First-principles data

[PBEsol on HSE06 geometries] monoclinic HfO2, Nb replacing Hf next to an interstitial N atom (Nb_Hf–N_i), charge +1, spin 1/2, about C1 symmetry, nucleus: O with 1 N at 1.33 Å, 1 Nb at 2.03 Å and 2 Hf at 2.52 to 2.75 Å, part of the defect, 1.33 Å from the atom with the most spin (remark: this charge is never the stable one): isotropic ¹⁷O hyperfine coupling a = -14.1 MHz, axial ¹⁷O hyperfine coupling b (A∥ = a + 2b) = -57.4 MHz, quadrupole coupling eQVzz/h of ¹⁷O = -7.84 MHz, net spin on the atom (in its Voronoi cell) = 0.324 electrons
[DD-PBE0 on HSE06 geometries] monoclinic ZrO2 in P21/c, La on Zr's site next to Nb on Zr's site, charge -1, spin 1/2, about C1 symmetry, nucleus: O with 1 Nb at 2.04 Å and 2 Zr at 2.10 to 2.14 Å, 2.04 Å from the atom with the most spin: isotropic ¹⁷O hyperfine coupling a = 3.15 MHz, axial ¹⁷O hyperfine coupling b (A∥ = a + 2b) = -3.65 MHz, quadrupole coupling eQVzz/h of ¹⁷O = -1.66 MHz, net spin on the atom (in its Voronoi cell) = 0.031 electrons
[HSE06] alpha-Al2O3, Ta replacing Al (Ta_Al), charge +1, spin 1/2, about C1 symmetry, nucleus: O with 3 Al at 1.86 to 2.04 Å and 1 Ta at 2.09 Å, 2.09 Å from the atom with the most spin: isotropic ¹⁷O hyperfine coupling a = -4.43 MHz, axial ¹⁷O hyperfine coupling b (A∥ = a + 2b) = -4.92 MHz, quadrupole coupling eQVzz/h of ¹⁷O = 2.78 MHz, field-gradient asymmetry η = 0.50, net spin on the atom (in its Voronoi cell) = 0.044 electrons, net p spin on the atom (in its PAW sphere) = 0.012 electrons
[HSE06] ZrHfO4 in #7, Al replacing Hf next to an interstitial H atom (Al_Hf–H_i), polar orthorhombic phase, Hf and Zr in alternate (001) planes, charge +1, spin 1/2, about C1 symmetry, nucleus: O with 1 H at 0.98 Å, 1 Al at 1.94 Å, 1 Zr at 2.43 Å and 1 Hf at 2.59 Å, 2.48 Å from the atom with the most spin (remark: a lower, rearranged state exists): isotropic ¹⁷O hyperfine coupling a = -23.1 MHz, axial ¹⁷O hyperfine coupling b (A∥ = a + 2b) = -11.5 MHz, quadrupole coupling eQVzz/h of ¹⁷O = -4.80 MHz, field-gradient asymmetry η = 0.81, net spin on the atom (in its Voronoi cell) = 0.059 electrons, net s spin on the atom (in its PAW sphere) = 0.003 electrons
[PBEsol on HSE06 geometries] cubic Y2O3 in #206, Zr replacing Y next to an interstitial H atom (Zr_Y–H_i), charge -1, spin 1/2, on the Y site with 6 O at a mean 2.28 Å, about C1 symmetry, nucleus: O with 1 Zr at 2.17 Å and 3 Y at 2.25 to 2.32 Å, 2.17 Å from the atom with the most spin: isotropic ¹⁷O hyperfine coupling a = -6.45 MHz, axial ¹⁷O hyperfine coupling b (A∥ = a + 2b) = -2.69 MHz, quadrupole coupling eQVzz/h of ¹⁷O = -0.70 MHz, net spin on the atom (in its Voronoi cell) = 0.051 electrons